DFT results

According to r²SCAN, LuMoN2 (R-3m) (in the ScMoN2 lattice) has a computed E_gap of 0.0 eV.

At the r²SCAN level, Ba3Zn2Sn4 (C2/m) (biaxially strained by -1% in the (001) plane) shows a computed E_gap of 0.0 eV.

At the HSE12 level, BaCaAl4O8 (Pm) (-2.25% biaxial strain in the (100) plane) shows a computed E_gap of 6.7 eV.

At the r2SCAN+rVV10 level, GeAs2Te4 (R-3m) (biaxially strained by +1% in the (0001) plane) shows a computed E_gap of 0.2 eV.